According to r2SCAN+rVV10//rev-vdW-DF2, TaCp(CO) adsorbed on N-terminated ε-TaN(10-11) (remark: the same calculation in rev-vdW-DF2 missed its lab check) has a formation energy referenced to solid Ta and gas-phase CH₄, H₂O and H₂ of 4.29 eV.
At the LC-ωPBE-D3(BJ)/SMD//B3LYP-D4 level, the aqueous cleavage of the Ga-N bond of Ga(OH)2(H2O)-NHGa(OH)2(H2O) (a cluster model of GaN) by HF2⁻ with NH4⁺ (3 further explicit waters, etchant at 1 mol/L, its parts already together, a path on which the metal first binds the new group) (remark: this method missed its lab check; the metal has fewer neighbors than in many solids, so may react far more easily than its film; the metal may hold too few waters; ωB97M-V's barriers on metals are below measured ones; forms with a further bridge, which can be much lower, were left out) shows a Gibbs free energy barrier at 25 °C (largest rise from the reactants or any preceding minimum, including off-path minima) of 61.5 kJ mol⁻¹ and a log10 k (Eyring, per bond, k in s⁻¹, 25 °C, 1 M preassociated etchant) of 2.0.
At the ωB97X-D3(BJ) level, gaseous WClBr3⁻ (quartet, anion of: tribromochlorotungsten) shows a zero-point energy EZP of 0.084 eV, a lowest harmonic frequency of 18 cm^-1 and a highest harmonic vibrational frequency of 346 cm^-1.
At the harmonic transition-state theory on RPBE//rev-vdW-DF2 level, the elementary step acac* + HCOOH* -> Hacac* + HCOO* on the Rh(211) surface (Hacac: acetylacetone (enol), acac: acetylacetonate) (remark: the saddle has no imaginary mode on a rigid slab; the barrier may be too low, as DFT didn't follow the whole path; the saddle is mainly another motion than the bond's breaking) shows a common logarithm of the rate constant of the forward reaction in s⁻¹ per site, at 200 °C and unit coverages of 8.0, a common logarithm of the rate constant of the forward reaction in s⁻¹ per site, at 300 °C and unit coverages of 8.5, a common logarithm of the rate constant of the forward reaction in s⁻¹ per site, at 400 °C and unit coverages of 8.9 and a log10 of the reverse rate coefficient in s⁻¹ per surface site at 300 °C, for unit coverages of the reacting species of 5.0.
At the PBEsol + defect scattering theory level, a Cu antisite on the Al site in CuAl (C2/m, monoclinic) (crystallographic position 2d, occupied by Al in the ideal crystal, for the cell choice having β = 125°) (remark: not checked against measurements) shows an isotropic average of the dilute-limit defect resistivity per at.% of 2.68 μΩ cm per at.%.
According to r2SCAN+rVV10, an uncharged 180° domain wall in an SnS-type monolayer of SnSe (at -2% strain along the armchair axis with the other axis held, started on a row with an upper metal, two walls per 6 cells) (remark: not checked against measurements; the wall may be at a saddle, and functionals differ widely) has a domain-wall energy per unit length (negative when stripes are favoured) of 27.96 meV/Å and a max. polar off-centering between DWs divided by the monodomain value of 0.44.
According to r²SCAN, a Zn atom (bonded to 5 O; to 4 O without the defect; 3.52 Å from the defect) at an O vacancy (charge +2; the missing O was bonded to 1 Ga and 3 Zn; nearest metals Zn at 2.1 Å, Zn at 2.1 Å, Ga at 2.1 Å, Zn at 2.3 Å and Ga at 3.1 Å) in amorphous InGaZnO4 (remark: not checked against measurements; a learned potential made the glass; without the cell's charged background, about 0.2 eV higher per unit of positive charge; with the core hole its sign may differ) has an initial-state contribution to the Zn 1s binding energy shift from the average over Zn atoms in the defect-free film of 0.10 eV and a change in the atom's initial-state Zn 1s binding energy on introducing the defect of 0.24 eV.
According to r2SCAN on r2SCAN+rVV10 geometries, a surface Co atom (bonded to H and 7 Si; 0.6 Å below the adsorbate-free surface's top heavy atom) beside reacted HBr (split into Br (on Co and Si) and H (on Co)) on Si-terminated bare CoSi₂(111) surface (outermost trilayer Si-Co-Si) (surface coverage 0.91 nm⁻²) (remark: other products may be lower) has a net Bader charge of the cobalt atom in the ground state of -0.95 e and a Bader atomic charge q(Co) in the core-hole final state, hole charge counted of -0.70 e.
According to LAK, a stack of amorphous Al2O3 between TiN(001) electrodes with 5.2 more O per nm² (interface 2) (remark: one small model of the interface; the same calculation in HSE06 failed its lab check on electron barriers) has a p-type Schottky barrier height (Fermi level to oxide VBM) of 2.47 eV.
At the r2SCAN on r2SCAN+rVV10 geometries level, a C atom (bonded to 2 H and C, and to Al of the surface) of intact adsorbed AlEt3 on amorphous Al₂O₃ with 7.2 F atoms/nm² (surface coverage 0.90 nm⁻²) (remark: one small patch, and a learned potential made the glass; the surface is metastable, as it has a lower form; partly dissociated, with a bond stretched by over 18%; a bond of the surface opens) shows a net Bader charge of the carbon atom in the ground state of -0.60 e, a Bader atomic charge q(C) in the core-hole final state, hole charge counted of -1.36 e and a Bader electron gain ΔN of the adsorbate in response to core ionization (overestimates the transferred charge) of 0.14.
At the r²SCAN level, an O atom (bonded to 4 Zn; 3.73 Å from the defect) at an O vacancy holding one H (charge -1; as H on metal; the missing O was bonded to 2 Ga and 1 Zn; nearest metals Zn at 1.6 Å, Ga at 1.8 Å, Zn at 3.0 Å, Ga at 3.2 Å and Zn at 3.3 Å) in amorphous gallium zinc oxide with an atomic Ga:Zn ratio of 1:2 (remark: not checked against measurements; a learned potential made the glass; metals trap two of the electrons, and in HSE06 such forms are almost never as stable as charge +1; without the cell's charged background, about 0.2 eV higher per unit of positive charge; with the core hole its sign may differ) shows an initial-state contribution to the O 1s binding energy shift from the average over O atoms in the defect-free film of 0.09 eV and a change in the atom's initial-state O 1s binding energy on introducing the defect of -0.01 eV.
According to r2SCAN+rVV10, 3-hexyne adsorbed on bare TiN(100) (0.86 intact molecules per nm²) (remark: a bond of the surface opens) has a net Bader charge of the adsorbate of -0.79 e and an adsorption-induced work function change of 0.16 eV.